compound  symmetry  system  theory  remark  result
HfZrO4 (HZO)  Pc, no. 7  La–H complex (La_{Hf}–H_{i}), polar orthorhombic phase, Hf and Zr in alternate (001) planes, charge 0, C1 symmetry, local vibrational mode: the highest of 2, mainly a stretch of O-H  HSE06 at r²SCAN's lattice  -  harmonic wavenumber 3649 cm-1
wurtzite GaN  P63mc  interstitial W, charge +3, spin 1/2, about Cs symmetry, nucleus: N with 4 Ga at 1.94 to 2.08 Å and 1 W at 2.48 Å, 2.48 Å from the atom with the most spin  HSE06  -  isotropic ¹⁴N hyperfine coupling a -7.15 MHz; axial ¹⁴N hyperfine coupling b (A∥ = a + 2b) -1.49 MHz; quadrupole coupling eQVzz/h of ¹⁴N 0.18 MHz; field-gradient asymmetry η 0.27; net spin on the atom (in its Voronoi cell) 0.003 electrons; net s spin on the atom (in its PAW sphere) -0.003 electrons
initially clean TiN(100) with 1.4 nm⁻² of N replaced, each by 3 F  -  periodic surface cell, 0.71 nm² in area  rev-vdW-DF2//r²SCAN+rVV10  -  work function 4.59 eV; change in work function from the unmodified surface 1.40 eV
vacancy-compensated Ca-doped ZrO2 (monoclinic, P21/c) with 3.12% Ca on cation sites and 1.56% vacancies on O sites  -  epitaxial constraint: polar phase (001), biaxial strain -2%, orientation of lowest energy for this phase, 1 SQS, Zr31CaO63  r²SCAN+rVV10  -  mean Bader charge of Ca 1.57 e; mean Bader charge of Zr 2.67 e; mean Bader charge of O -1.34 e
one Y atom on free-standing monolayer 1H-MoS2 with one Mo vacancy  -  -  r²SCAN+rVV10  not checked against measurements; leaving the opening costs more  barrier to pass through the sheet from its deepest site 3.47 eV
tetragonal (P4mm) PbTiO3(001) sandwiched between short-circuited Pd(001) electrodes  -  16 cation planes thick, ending in TiO2 below and PbO above, fcc Pd strained to fit the film, abrupt single-domain model, polarized toward the top interface, at the interface that the polarization points away from  r²SCAN+rVV10  not checked against measurements  distance from the film's outermost cations to the electrode's first plane 2.37 Å; buckling of the electrode's first plane 0.00 Å; Bader charge of the nearer half of the electrode 1.81 e/nm²; mean Bader charge of the film's outermost O -1.12 e; greatest height of the film's O beyond its outermost cations 0.31 Å
gaseous Mn(CO)2⁺  -  quintet, cation of: dicarbonylmanganese  ωB97X-D3(BJ)  -  Hirshfeld charge on the Mn atom 0.56 e; Hirshfeld charge on each carbonyl ligand 0.22 e; Hirshfeld spin population on the Mn atom 3.97; Hirshfeld spin population on each carbonyl ligand 0.02
gaseous InFBr2⁺  -  doublet, cation of: dibromofluoroindium  ωB97X-D3(BJ)  -  harmonic wavenumber (mode 1 of 6 in ascending order) 69 cm-1; harmonic wavenumber (mode 2 of 6 in ascending order) 100 cm-1; harmonic wavenumber (mode 3 of 6 in ascending order) 121 cm-1; harmonic wavenumber (mode 4 of 6 in ascending order) 190 cm-1; harmonic wavenumber (mode 5 of 6 in ascending order) 277 cm-1; harmonic wavenumber (mode 6 of 6 in ascending order) 697 cm-1